DFT results

## HfSnS4 (space group P3m1, trigonal), As(S) center (site 4 of 4), 25% As
r²SCAN+rVV10 results
theoretical highest occupied to lowest unoccupied eigenvalue gap: 0.000 eV